Calculated properties

| crystal | symmetry | case | theory | remark | result |
|---|---|---|---|---|---|
| plasma-free ALD of Ni metal on Ni(111) by successive pulses of Ni(CH2CHCH2)2, CH3CH2I and H2 | - | doses: 10 Pa for 2 s then 100 Pa for 10 s then 100 Pa for 10 s, with 5 s purges | a mean-field microkinetic model on r2SCAN+rVV10//rev-vdW-DF2 (worse than guessing on published processes) | this model missed its lab check; the model has no sink for the precursor's carbon, so any that stays limits growth; unlimited, CVD-like growth from an endless supply of gas, with solid C favoured | net growth per cycle (GPC) of Ni at 400 °C 4.1 atoms/nm² |
| reaction MoCp2Cl2* → MoCp2Cl* + Cl* on Mo(110) precovered with 11.4 Si per nm² | - | 1.75 nm² surface supercell | RPBE//rev-vdW-DF2 | - | ETS − E(gas-phase reactant) 0.17 eV |
| CuInP2S6-type CuInP2Se6 monolayer | - | under +4% biaxial strain, relaxed from a polar initial structure, polarization up | HSE06 on r2SCAN+rVV10 geometries | not checked against measurements | E_VBM(K) − E_vac (top side) -6.199 eV; CBM energy at the Γ point referenced to the top-surface vacuum level -4.578 eV |
| cubic O3Y2 | Ia-3 | (O_i–H_i) defect complex, q = 0, S = 1/2, approximately C1 symmetry | r2SCAN on HSE06 geometries | this charge is never the stable one | total spin population on the H atoms 0.00 electrons; total spin population on the O atoms 1.01 electrons; total spin population on the Y atoms -0.01 electrons |
| the reaction AlH2Cl* → AlHCl* + H* on Al-terminated NiAl(100) | - | - | RPBE//rev-vdW-DF2 | - | Ea from the adsorbed reactant 0.36 eV; ETS − E(gas-phase reactant) -1.84 eV |
| amorphous InGaZnO_x (In/Ga/Zn molar ratio 10/1/1) | - | O atom (of a hydroxyl; neighbours In at 2.19 Å (which has 6 O), In at 2.39 Å (6 O), In at 2.42 Å (6 O); H at 0.972 Å; 0.97 Å from the defect) at interstitial H (charge -1; as a hydroxyl; nearest metals In at 2.5 Å, In at 2.6 Å, In at 2.7 Å, In at 2.7 Å and In at 3.0 Å) | HSE06 on r2SCAN geometries | such values missed their lab check; a learned potential made the glass; it may ionize in a larger cell; metals trap two of the electrons, and in HSE06 such forms are almost never as stable as charge +1; includes a lasting rearrangement of the glass; the sign means little, as η is near 1 | ¹⁷O QCC (C_Q) -5.91 MHz; EFG asymmetry parameter η 0.97 |
| gas-phase dissociative ionization e⁻ + FeCp(SiH3)(CO)2 → Fe(SiH3)(CO)2⁺ (rearranged) + Cp + 2 e⁻ | - | - | B2GP-PLYP-D3(BJ)//ωB97X-D3(BJ) | not checked against measurements; the double hybrid and the other functionals disagree | thermochemical threshold at 0 K 12.92 eV |
| gaseous Y(NMe2)2(OH) | - | name: bis(dimethylamido)(hydroxo)yttrium | binary-encounter-Bethe (BEB) theory on G0W0 levels//ωB97X-D3(BJ) | not checked against measurements | total electron impact ionisation cross-section at 50 eV 23.9 Å²; total electron impact ionisation cross-section at 70 eV 25.2 Å²; total electron impact ionisation cross-section at 100 eV 24.5 Å²; total electron impact ionisation cross-section at 200 eV 19.4 Å²; total electron impact ionisation cross-section at 500 eV 11.4 Å²; total electron impact ionisation cross-section at 1000 eV 6.91 Å² |
| amorphous In-Zn mixed oxide with a molar In-to-Zn ratio of 1:1 | - | In atom (neighbours O at 2.08, 2.11, 2.27, 2.28, 2.28 and 2.39 Å; nearest metal Zn at 3.12 Å; 3.11 Å from the defect) at interstitial H (charge +1; as a hydroxyl; nearest metals Zn at 2.5 Å, In at 2.6 Å, In at 2.6 Å, In at 2.7 Å and In at 3.1 Å) | LAK on r2SCAN geometries | such values missed their lab check, which had only other elements; a learned potential made the glass; includes a lasting rearrangement of the glass; the sign means little, as η is near 1 | ¹¹⁵In quadrupole coupling C_Q (eQV_zz/h) -296 MHz; EFG asymmetry parameter η 0.96 |
| amorphous In-Zn mixed oxide with a molar In-to-Zn ratio of 5:1 | - | O atom (bonded to 4 In; 3.14 Å from the defect) at an O vacancy with one H 2.3 Å away (charge -1; as H on metal; the missing O was bonded to 1 In and 2 Zn; the metals nearest to the vacant site are Zn at 1.5 Å, Zn at 1.6 Å, In at 1.8 Å, In at 3.0 Å and In at 3.7 Å) | LAK on r2SCAN geometries | such values missed their lab check; a learned potential made the glass; it may ionize in a larger cell; metals trap two of the electrons, and in HSE06 such forms are almost never as stable as charge +1 | ¹⁷O QCC (C_Q) 1.91 MHz |
| gas-phase ion-pair formation e⁻ + MnCp(CO)2(NH3) → MnCp(CO)(NH3)⁻ (as loosely held pieces) + CO⁺ + e⁻ | - | - | r2SCAN-D4//ωB97X-D3(BJ) | not checked against measurements; the double hybrid and the other functionals disagree | thermochemical threshold at 0 K 15.52 eV |
| H2O* + F* → HF* + OH* on Rh(111) predosed to 11.9 F per nm² | - | 1.01 nm² surface supercell | harmonic transition-state theory on optB88-vdW//rev-vdW-DF2 | the same calculation in rev-vdW-DF2 missed its lab check on clean surfaces' barriers; an adsorbed state may be short-lived; the barrier may be too low, as DFT didn't follow the whole path | log10 kb (s⁻¹ per site, unit coverages) at 300 °C 3.2 |
| Si2Ti | Fddd | randomly placed Al atoms on Si sites, 6.2 defects per 100 lattice sites, i.e. 9% of the Si sublattice | PBEsol | - | rms displacement u_rms of atoms from their lattice sites 0.05 Å; maximum principal strain of any cell against the equal-volume ideal crystal, uncertainty up to 2 percentage points 0.2 % |
| amorphous In-Ga oxide (In:Ga = 2:1) | - | O atom (neighbours Ga at 1.91 Å (which has 6 O), In at 2.06 Å (5 O), In at 2.12 Å (6 O)), defect-free, quenched sample 5, 1 eV broadening, energy scale calibrated to ZnO's measured peak | r2SCAN with a full core hole | such values missed their lab check; a learned potential made the glass | leading-edge position of the O K-edge XAS at σ_abs = 0.25 Mb 531.69 eV; intensity-weighted mean energy of the O K-edge absorption (528–548 eV) 538.66 eV; oxygen K-edge absorption peak energy (1st of 4 peaks) 535.2 eV; absorption peak position E_peak at the O K edge (peak 2 of 4) 536.8 eV; energy position of peak 3 of 4 in the O K-edge absorption spectrum 540.0 eV; 4th peak energy in O K-XANES (of 4 peaks) 544.9 eV |
| clean (100) surface of TiN | - | surface Ti atom (bonded to 5 N, and to Ga of the adsorbate; 0.1 Å below the adsorbate-free surface's top heavy atom) beside intact adsorbed GaCl3, areal coverage of 0.86 per square nanometer | RPBE ΔSCF on r2SCAN+rVV10 geometries | its lab check passed, but had no case like this; partly dissociated, with a bond stretched by over 18%; its calibration, in a metal, may not carry over; at best metastable, as a reacted form is lower | Ti 2p3/2 core-level binding energy (CLBE, Fermi-level reference, aligned to one measured peak) 454.85 eV |
| HCOOH adsorbed on Ir(111) precovered with 1.9 (Cp) per nm² | - | 1.61 nm² cell | rev-vdW-DF2 | this method missed its lab check on clean surfaces; the layer has a lower arrangement that the search missed; the clean surface's cell may differ in width | change in adsorption energy relative to the clean surface (positive = weaker binding) 0.14 eV |